HfTiNb₂Ge₈ [C222] | WC | N(E) within ~0.4 eV of EF: 0.327 states/eV per atom | ΔE_mix vs. F222 TiNbGe₄ and F222 HfNbGe₄: 0.414 meV per atom
YSc₅N₆ [P3̄m1], Cd_Sc (site 3 of 3), 1 in 15 | DFT (PBE) (remark: doubtful) | N(E) within ~0.4 eV of EF: 0.129 states/eV per atom
V₂MoRu [Fm3̄m], Vac_Ru×, 32-atom cell | DFT (r2SCAN) | N(E) within ~0.4 eV of EF: 0.560 states/eV per atom
Mg₂Y₄GeSb₃ [Amm2] | DFT (PBEsol) | N(E) within ~0.4 eV of EF: 0.372 states/eV per atom | ΔE_mix vs. P4/mbm MgY₂Ge₂ and P4/mbm MgY₂Sb₂: 37.89 meV per atom
LaIrSi₃ [I4mm] | vdW-DF-cx | N(E) within ~0.4 eV of EF: 0.317 states/eV per atom
BaTaO₃ [R3̄m], La_Ta, under -2% of biaxial strain in the (111) plane, 14.3% La | DFT (PBEsol) | N(E) within ~0.4 eV of EF: 0.205 states/eV per atom
Cu2Ga2Se3S [I4/mmm] | DFT (PBE) | N(E) within ~0.4 eV of EF: 0.386 states/eV per atom
Cu3AsSe4 [I-42m], Ge substituting for As, 1 in 4 | DFT (PBEsol) | N(E) within ~0.4 eV of EF: 0.456 states/eV per atom
MgAlB4 [Immm], neutral Mg vacancy, 24-atom cell | revTPSS | N(E) within ~0.4 eV of EF: 0.198 states/eV per atom
IrPtO₄ [P4̄2₁m] | DFT-LDA | N(E) within ~0.4 eV of EF: 0.572 states/eV per atom
NbWS₃Te [P3m1], Cuᵢ×, 24-atom cell | DFT-LDA (remark: doubtful) | N(E) within ~0.4 eV of EF: 0.478 states/eV per atom
AgAuNi₄Sn₄ [Pm], As_Sn (site 2 of 4), 25% As | DFT-LDA | N(E) within ~0.4 eV of EF: 0.397 states/eV per atom
Ti₂NbTa₂C₅ [R3m], P_C (site 3 of 5), 20% P | DFT-LDA | N(E) within ~0.4 eV of EF: 0.433 states/eV per atom
Mo2VReS8 [Pmm2] | DFT-LDA | N(E) within ~0.4 eV of EF: 0.404 states/eV per atom
rutile-type IrO₂, Sb_Ir, 25% Sb | DFT-LDA (remark: doubtful: the average over energy may be far from the value at the Fermi level itself, and can even change the other way) | N(E) within ~0.4 eV of EF: 0.390 states/eV per atom
Zr₃NbC₄ [R3̄m], Na_Zr (site 2 of 2), 1 in 12 | DFT (PBEsol) | N(E) within ~0.4 eV of EF: 0.275 states/eV per atom
Al₄PBi₂Sb [P3m1] | PBE+D3(BJ) | N(E) within ~0.4 eV of EF: 0.059 states/eV per atom
Zn2C [Pnnm], Co substituting for Zn, 1 in 16 | AM05 | N(E) within ~0.4 eV of EF: 0.200 states/eV per atom
HfSeTe [P3m1] | optB88-vdW | N(E) within ~0.4 eV of EF: 0.215 states/eV per atom
Nb₄MnC₂S₄ [P2/m], Br_S (4-fold site), 25% Br | PW91 | N(E) within ~0.4 eV of EF: 0.381 states/eV per atom | spin polarization P close to the Fermi level: -6.75 % | net magnetic moment of the simulation cell (spin only): 4.255 μ_B | largest on-site spin moment: 3.678 μ_B
ordered TiSe₀.₅S₀.₅ [Imm2], Te_Se, 12.5% Te | DFT-LDA | N(E) within ~0.4 eV of EF: 0.359 states/eV per atom
NbCoCu [Imma] | DFT (PBEsol) | N(E) within ~0.4 eV of EF: 1.260 states/eV per atom | spin polarization P close to the Fermi level: 1.24 % | largest on-site spin moment: 0.225 μ_B
Hf4Zr3Sn [Pmm2], neutral Zr vacancy (site 3 of 3), 32-atom cell | DFT (PBEsol) | N(E) within ~0.4 eV of EF: 1.029 states/eV per atom
LiCo₃Fe₃Si₂Ge₂ [R3m] | WC | N(E) within ~0.4 eV of EF: 0.781 states/eV per atom | spin polarization P close to the Fermi level: -38.76 % | largest on-site spin moment: 1.895 μ_B